Simulation summary

crystal, symmetry, method, mean distance from the Si site to its 8 nearest neighbours [Å]
LaAu3SiAl, P2/m, GGA-PBE, 2.737